Calculated properties

formula; case; theory; remark; result
hydroxylated m-HfO2(-111) with 2.3 terminal OH, 2.3 bridging OH and 2.3 H2O per nm²; "N atom (in C8H26N4Zr; bonded to H, 2 C and Zr; donating an H bond to O; one of 2 alike) of reacted Zr(NMe2)4 (turned into C8H26N4Zr (with H2 from the slab, on O)), adsorbed at an areal density of 0.76/nm²"; r2SCAN ΔSCF on r2SCAN+rVV10 geometries; "its lab check passed, but had no case like this; other products may be lower"; N 1s core ionization energy (relative to the vacuum level of the surface with no adsorbate, calibrated using one experimental peak) 404.68 eV
bare β-Si3N4 (0001) surface; "surface N atom (bonded to H and 2 Si; 0.3 Å below the adsorbate-free surface's top heavy atom) beside reacted Pt(MeCp)Me3 (split into C9H15Pt (on N and Si) and H (on N)), adsorbed at an areal density of 0.67/nm²"; PBEsol ΔSCF on r2SCAN+rVV10 geometries; "its lab check passed, but had no case like this; the surface is metastable, as it has a lower form; other products may be lower"; "N 1s core ionization energy (relative to the vacuum level of the surface with no adsorbate, calibrated using one experimental peak) 403.64 eV; XPS chemical shift of N 1s from the substrate component 0.83 eV"
bare AlN (10-10) substrate; "surface N atom (bonded to 3 Al, and to N of the adsorbate; 0.1 Å below the adsorbate-free surface's top heavy atom) beside intact adsorbed N2O, adsorbed at an areal density of 1.08/nm²"; PBEsol ΔSCF on r2SCAN+rVV10 geometries; its lab check passed, but had no case like this; "N 1s core ionization energy (relative to the vacuum level of the surface with no adsorbate, calibrated using one experimental peak) 402.80 eV; XPS chemical shift of N 1s from the substrate component 1.44 eV"